Calculations on Sn4Ge7Si in P3m1 with LDA (remark: doubtful: it includes the strain energy of another functional's geometry) yield a ΔE_f of 0.10 eV atom⁻¹.
Calculations on BaSnF6 in R-3m with r2SCAN yield a ΔE_f of -3.36 eV atom⁻¹.